Ge1 Se3 Si1 (space group P21/c) / DFT (r2SCAN) / high-frequency dielectric constant: 8.03
Li2NiTi4O4(PO4)4 (space group P-1) / r²SCAN+U / E_form: -2.80 eV per atom